Crystal	Symmetry	Case	Functional	Result
Sr₄IrO₆	R3̄c, No. 167	(101̄1)-oriented surface, O termination above 2 Sr and, on the other side, Sr termination above 2 O	r2SCAN meta-GGA	mean surface energy 1.18 J/m²; mean tensile surface stress averaged over directions 0.4 N/m
Ta₅S₈	P6₃/mmc, No. 194	(0001)-oriented surface, Ta termination above 4 S and, on the other side, 4 S termination above 4 Ta	r2SCAN meta-GGA	mean surface energy 1.07 J/m²; mean tensile surface stress averaged over directions -0.4 N/m
Ba₄Ir₃TaO₁₂	R3̄m, No. 166	(101̄1)-oriented surface, BaO termination above 2 O and Ta and, on the other side, BaO termination above 2 O	r2SCAN meta-GGA	mean surface energy 1.47 J/m²; mean tensile surface stress averaged over directions -0.3 N/m
Y₃AgAu₂In₃	P6̄2m, No. 189	(0001)-oriented surface, Y₃Ag termination above Au₂In₃ and, on the other side, Au₂In₃ termination above Y₃Ag	r2SCAN meta-GGA	mean surface energy 1.28 J/m²; mean tensile surface stress averaged over directions 1.2 N/m
CuAgZn₂	P4/mmm, No. 123	(100)-oriented surface, CuAg termination above 2 Zn and, on the other side, 2 Zn termination above CuAg	r2SCAN meta-GGA	mean surface energy 1.37 J/m²; mean tensile surface stress averaged over directions 0.9 N/m
Ba₄TiP₄	P4̄3n, No. 218	(100)-oriented surface, 4 Ba (out of Ba₄P₂) termination above 2 Ba, 2 P, 4 P and 3 Ti and, on the other side, 2 Ba termination above 2 P (out of Ba₄P₂), Ti, Ba₄P₂, 2 Ba, 2 P, 4 P, 2 Ba, 3 Ti, 2 Ba and 6 P	r2SCAN+rVV10	mean surface energy 0.81 J/m²; empty surface states below conduction bottom 0.37 eV; mean tensile surface stress averaged over directions 0.2 N/m
titanium(IV) carbonate	P2₁/c, No. 14	(010)-oriented surface, O termination above Ti and, on the other side, 2 O termination above C	r2SCAN meta-GGA	mean surface energy 0.78 J/m²; filled surface states above valence top 0.61 eV; mean tensile surface stress averaged over directions -0.6 N/m
Nb₂CrB₂	P4/mbm, No. 127	(110)-oriented surface, half a plane of Nb termination above 2 Cr and, on the other side, half a plane of Nb termination above B	r2SCAN meta-GGA	mean surface energy 3.48 J/m²; mean tensile surface stress averaged over directions 1.8 N/m
Bi₈Se₉	R3̄m, No. 166	(0001)-oriented surface, Bi termination above Bi and, on the other side, Se termination above Bi, Se, Bi, Se, Se, Bi, Se, Bi, Se and Se	r2SCAN+rVV10	mean surface energy 0.20 J/m²; cleavage energy 25.0 meV/Å²; mean tensile surface stress averaged over directions 0.7 N/m
La4SnBi2	I-42d	(101) surface, ending in half a plane of Bi over La and Bi	r2SCAN+rVV10	mean surface energy 0.96 J/m²; mean tensile surface stress averaged over directions 0.4 N/m
SrIrP	P2₁3, No. 198	(111)-oriented surface, half a plane of Sr termination above P and, on the other side, half a plane of Sr termination above Ir	r2SCAN meta-GGA	mean surface energy 1.31 J/m²; mean tensile surface stress averaged over directions 0.3 N/m
Zr3NiO	Cmcm	(001) surface, ending in O over Zr and, on the other side, ending in Zr over ZrNi	r2SCAN meta-GGA	mean surface energy 1.86 J/m²; mean tensile surface stress averaged over directions 0.0 N/m